monoclinic Ta₃Nb₂C₅ (space group C2/m), v_C (q = 0) (site 1 of 3), cell size N_atoms = 30 by r2SCAN -> density of states within about 0.4 eV of the Fermi level 0.327 states/eV per atom
tetragonal Ba₃HfPb₂O₉ (space group P4/mmm), Hf_Ba (q = 0) (site 2 of 2), cell size N_atoms = 30 by PBE -> density of states within about 0.4 eV of the Fermi level 0.110 states/eV per atom
cubic Mn (manganese) (space group Fm3̄m), Mo_Mn, 12.5% Mo substitution by PBE (remark: doubtful: the cells may be in different spin or electronic states, so their differences needn't come from the stated change) -> density of states within about 0.4 eV of the Fermi level 1.481 states/eV per atom, spin polarisation near the Fermi level 2.95 %, net spin moment of the cell 3.142 μB, largest spin moment on one atom 2.056 μB
cubic InGa₃N₄ (space group Pm3̄m) by LDA (remark: doubtful) -> density of states within about 0.4 eV of the Fermi level 0.077 states/eV per atom
orthorhombic Fe₅Ni₃ (space group C222), Zn_Fe (site 3 of 4), biaxial ε_∥ = +2% in (001) ({110} in cubic indices), 20% Zn by LDA -> density of states within about 0.4 eV of the Fermi level 1.016 states/eV per atom, spin polarisation near the Fermi level -45.75 %, net spin moment of the cell 11.44 μB, largest spin moment on one atom 2.520 μB
RhPt (space group R-3m), neutral Pt-on-Rh antisite, 32-atom cell by rSCAN -> density of states within about 0.4 eV of the Fermi level 1.496 states/eV per atom
rhombohedral GeSiCSn (space group R3m), v_Si (q = 0), 28-atom supercell, -2% in-plane biaxial strain, (0001)-oriented in the ordered crystal's frame by PBE -> density of states within about 0.4 eV of the Fermi level 0.166 states/eV per atom
tetragonal Nb₂WCrN₂ (space group P4mm) by PW91 -> density of states within about 0.4 eV of the Fermi level 0.353 states/eV per atom